DFT results

Within r²SCAN, the hcp Ru(0001) / Zr-terminated CuAl2-type Zr2Si(110) junction (written bottom/top, 4:1 surface unit cells matched, mismatch strain up to 1%, each crystal twisted by 27° from the previous one (close-packed rows)) (remark: an idealized interface; the two crystals' first layers interlock) is found to have an interlayer spacing (between the lower Ru and the upper Zr2Si) of 0.40 Å.

Within r²SCAN, the fcc Ir(111) / Mo-terminated A15 Mo3Al(001) junction (written bottom/top, 15:4 surface unit cells matched, mismatch strain up to 1.5%, each crystal twisted by 14° from the previous one (close-packed rows)) (remark: an idealized interface; the two crystals' first layers interlock) is found to have an interlayer spacing (between the lower Ir and the upper Mo3Al) of 0.17 Å.

Within r²SCAN, the hcp Ru(0001) / Mo-terminated W5Si3-type Mo5Si3(110) junction (listed from the bottom up, matched at 16:3 surface cells, strained by up to 1.3%, each crystal's close-packed rows turned from the last one's by 9°) (remark: an idealized interface; the two crystals' first layers interlock; a lower structure may exist) is found to have an interlayer spacing (between the lower Ru and the upper Mo5Si3) of 0.24 Å.